DFT results

We ran r2SCAN with HSE06 band edges on NbGe2 on Si(110) and found that its electron barrier is 0.43 eV and its hole barrier is 0.69 eV.

When a rock-salt NbN(100)/tetragonal AgYTe2(001) Schottky contact is calculated with r2SCAN+rVV10 with HSE06 band edges (remark: this method failed a lab check: a barrier's change between two metals on one substrate), the electron barrier is 0.42 eV and the hole barrier is 1.02 eV.

When AlGaN2(000-1) with a PdPb2 overlayer is calculated with r2SCAN with HSE06 band edges (remark: this method failed its lab check), the electron barrier is 2.96 eV and the hole barrier is 1.22 eV.

When Ti5Si3 on AlN(10-10) is calculated with r2SCAN with HSE06 band edges (remark: this method failed its lab check), the electron barrier is 1.97 eV and the hole barrier is 3.64 eV.

When C49-TiSi2 on Si(110), with segregated Ga is calculated with r2SCAN with HSE06 band edges (remark: this method failed its lab check), the electron barrier is 0.51 eV and the hole barrier is 0.61 eV.

We ran r2SCAN+rVV10 with HSE06 band edges on Pm-3m YB6(110) on C2/m Ga2O3(100) (remark: this method failed a lab check: a barrier's change between two metals on one substrate) and found that its electron barrier is -0.31 eV and its hole barrier is 4.48 eV.

When a cubic LaPd3(110)/rhombohedral BaTiO3(11-20) Schottky contact is calculated with r2SCAN+rVV10 with HSE06 band edges (remark: this method failed a lab check: a barrier's change between two metals on one substrate), the electron barrier is 0.27 eV and the hole barrier is 3.40 eV.

We ran r2SCAN with HSE06 band edges on 6H-SiC(0001) with a Zr5Te4 overlayer (remark: this method failed its lab check) and found that its electron barrier is 0.86 eV and its hole barrier is 2.05 eV.

We ran r2SCAN+rVV10 with HSE06 band edges on the Cu(111)–fluorite-type SrF2(110) interface and found that its electron barrier is 4.34 eV.

When GaAs(001) with a HfMo2 overlayer is calculated with r2SCAN with HSE06 band edges (remark: this method failed its lab check), the electron barrier is 0.51 eV and the hole barrier is 0.71 eV.

When single-layer WS2 contacted by Bi(0001) is calculated with r2SCAN+rVV10 with HSE06 band edges (remark: this method failed a lab check: a barrier's change between two contacts, against spectra), the electron barrier is 0.352 eV and the hole barrier is 1.715 eV.

We ran r2SCAN+rVV10 with HSE06 band edges on a full-Heusler Co2FeAl(110)/tetragonal AlGaAs2(100) [zincblende (110)] Schottky contact (remark: this method failed a lab check: a barrier's change between two metals on one substrate) and found that its electron barrier is 0.80 eV and its hole barrier is 0.95 eV.

When the Al(001)–fluorite-type CaF2(110) interface is calculated with r2SCAN+rVV10 with HSE06 band edges, the electron barrier is 3.22 eV.

We ran HSE06 on Al in place of Si at the interface of MoSi2(110) on Si(001) (1.12×10¹⁴ per cm²) (remark: an idealized interface; the same calculation in r2SCAN failed its lab check) and found that its electron barrier is 0.79 eV and its hole barrier is 0.36 eV.

We ran r2SCAN+rVV10 with HSE06 band edges on a body-centered cubic W(111)/trigonal La2O3(0001) Schottky contact (remark: this method failed a lab check: a barrier's change between two metals on one substrate) and found that its electron barrier is 1.73 eV and its hole barrier is 3.54 eV.

We ran r2SCAN+rVV10 with HSE06 band edges on P21/c Pt5Se4(001) on I41/a ZrGeO4(001) (remark: this method failed a lab check: a barrier's change between two metals on one substrate) and found that its electron barrier is 2.25 eV and its hole barrier is 3.57 eV.

We ran r2SCAN+rVV10 with HSE06 band edges on P63/mmc Lu(0001) on Pn-3m SiC2N4(111) (remark: this method failed a lab check: a barrier's change between two metals on one substrate) and found that its electron barrier is 1.77 eV and its hole barrier is 3.80 eV.

We ran r2SCAN+rVV10 with HSE06 band edges on the Co(0001)–wolframite-type MgWO4(−111) interface and found that its electron barrier is 1.04 eV.

We ran r2SCAN with hybrid band edges on the GaN/a-Si0.7Ga0.3O1.13N0.48 interface (remark: a learned potential made the glass; this method failed a lab check: barrier for electrons) and found that its electron barrier is 2.335 eV.

We ran HSE06 on interfacial B occupying an Ge-or-Si site in the Ti5Si3(0001)/Si0.5Ge0.5(111) contact (1.88 x 10^14 cm^-2) (remark: another sort of site lies lower; an idealized interface; the same calculation in r2SCAN failed its lab check) and found that its electron barrier is 0.56 eV and its hole barrier is 0.36 eV.

We ran r2SCAN with HSE06 band edges on InAs(001) with a V3Ge overlayer (remark: this method failed its lab check) and found that its electron barrier is -0.26 eV and its hole barrier is 0.51 eV.

We ran r2SCAN with HSE06 band edges on Zn on Ge(001) and found that its electron barrier is 0.65 eV and its hole barrier is 0.00 eV.

We ran r2SCAN with HSE06 band edges on ZrBi on 6H-SiC(000-1) (remark: this method failed its lab check) and found that its electron barrier is 1.28 eV and its hole barrier is 1.63 eV.

When Pm-3m MgAg(110) on Amm2 BaTiO3(010) is calculated with r2SCAN+rVV10 with HSE06 band edges (remark: this method failed a lab check: a barrier's change between two metals on one substrate), the electron barrier is 0.12 eV and the hole barrier is 3.39 eV.

We ran r2SCAN with HSE06 band edges on NiSi2 on GaN(0001) (remark: this method failed its lab check) and found that its electron barrier is 0.41 eV and its hole barrier is 2.74 eV.

When Y2Au on In2AsP(110) is calculated with r2SCAN with HSE06 band edges (remark: this method failed its lab check), the electron barrier is -0.12 eV and the hole barrier is 0.87 eV.

When Si(001) with a PtSi overlayer, with Ti segregation is calculated with r2SCAN with HSE06 band edges (remark: this method failed its lab check), the electron barrier is 0.54 eV and the hole barrier is 0.58 eV.

We ran r2SCAN with HSE06 band edges on SrVO3 on Cd2SeTe(001) (remark: this method failed its lab check) and found that its electron barrier is -0.06 eV and its hole barrier is 1.15 eV.

When 4H-SiC(000-1) with a NbPt2 overlayer is calculated with r2SCAN with HSE06 band edges (remark: this method failed its lab check), the electron barrier is 1.17 eV and the hole barrier is 1.96 eV.

When a tetragonal Nb5Te4(100)/orthorhombic Au2O3(010) Schottky contact is calculated with r2SCAN+rVV10 with HSE06 band edges (remark: this method failed a lab check: a barrier's change between two metals on one substrate), the electron barrier is 1.33 eV and the hole barrier is 1.18 eV.

When an orthorhombic BaPd(010)/orthorhombic SrCaGe(001) Schottky contact is calculated with r2SCAN+rVV10 with HSE06 band edges (remark: this method failed a lab check: a barrier's change between two metals on one substrate), the electron barrier is 0.46 eV and the hole barrier is 0.40 eV.

We ran r2SCAN+rVV10 with HSE06 band edges on P63/mmc Ru(0001) on P-3m1 Ge2Sb2Te5(0001) (remark: this method failed a lab check: a barrier's change between two metals on one substrate) and found that its electron barrier is 0.01 eV and its hole barrier is 0.32 eV.